DFT results

We ran PBEsol on CaMg5As4 in P-3m1 and found that its lowest zone-centre optic mode frequency (negative when imaginary) is 63.81 1/cm.
When ordered ZrIn0.5Al0.5 in I4/mmm is calculated with PET-OMat-S (machine-learned potential), the lowest zone-centre optic mode frequency (negative when imaginary) is 125.4 1/cm.
We ran PBEsol on Cs2SrPb2Se4 in C2/m and found that its lowest zone-centre optic mode frequency (negative when imaginary) is 27.32 1/cm.
When Y2NBi in P4/nmm is calculated with MACE-MPA-0 (machine-learned potential), the lowest zone-centre optic mode frequency (negative when imaginary) is 51.00 1/cm.
When Cs2AsF5 in I4mm is calculated with SevenNet-0+D3(BJ) (machine-learned potential), the lowest zone-centre optic mode frequency (negative when imaginary) is 49.96 1/cm.
When Rh4Pt5Zn in P4/mmm is calculated with PBEsol, the lowest zone-centre optic mode frequency (negative when imaginary) is 41.95 1/cm.
We ran PBEsol on K2TiBr4I2 in C2/m and found that its lowest zone-centre optic mode frequency (negative when imaginary) is 24.14 1/cm.
When In2AlBSb4 in Cm is calculated with PET-OMAD-S (machine-learned potential), the lowest zone-centre optic mode frequency (negative when imaginary) is 28.15 1/cm.
We ran rVV10 on BiNO4 in Aem2 and found that its lowest zone-centre optic mode frequency (negative when imaginary) is 67.03 1/cm.
We ran PET-OMat-S+D3(BJ) (machine-learned potential) on AuAlS2 in R-3m and found that its lowest zone-centre optic mode frequency (negative when imaginary) is 73.49 1/cm.
When MgFe2 in P63/mmc is calculated with EAM (force field), the lowest zone-centre optic mode frequency (negative when imaginary) is 109.1 1/cm.
We ran MACE-MPA-0 (machine-learned potential) on CaLaAgSe3 in P21/m and found that its lowest zone-centre optic mode frequency (negative when imaginary) is 42.71 1/cm.
When Pt2AuCu in R-3m is calculated with PBEsol, the lowest zone-centre optic mode frequency (negative when imaginary) is 48.20 1/cm.
We ran PBEsol on Sc2Au3In in P-3m1 and found that its lowest zone-centre optic mode frequency (negative when imaginary) is 36.89 1/cm.
We ran PBEsol on Ca6Pd2Ge in P-62m and found that its lowest zone-centre optic mode frequency (negative when imaginary) is 38.10 1/cm.
We ran PBEsol on ordered Mg0.5Hg0.5Te in Pmn21 and found that its lowest zone-centre optic mode frequency (negative when imaginary) is 21.85 1/cm.
When CoNi5 in Cmmm is calculated with PBEsol, the lowest zone-centre optic mode frequency (negative when imaginary) is 193.6 1/cm.
We ran PBEsol on Hg4ZnSe2Te3 in R3m and found that its lowest zone-centre optic mode frequency (negative when imaginary) is 16.87 1/cm.
We ran PBEsol on Nb5Mo4Al in P4/mmm and found that its lowest zone-centre optic mode frequency (negative when imaginary) is 53.89 1/cm.
We ran PBEsol on TiNb2Mo3 in Cmm2 and found that its lowest zone-centre optic mode frequency (negative when imaginary) is 65.14 1/cm.
When ordered Ba0.25Sr0.75S in P4/mmm is calculated with PBEsol, the lowest zone-centre optic mode frequency (negative when imaginary) is 52.90 1/cm.
We ran PBEsol on TiNb2Si2 in P4/mbm and found that its lowest zone-centre optic mode frequency (negative when imaginary) is 136.8 1/cm.
We ran PET-OMat-S (machine-learned potential) on HfPd2Cu in P4/mmm and found that its lowest zone-centre optic mode frequency (negative when imaginary) is 108.4 1/cm.
When FePd2Cu in I4/mmm is calculated with PET-OMat-S (machine-learned potential), the lowest zone-centre optic mode frequency (negative when imaginary) is 132.4 1/cm.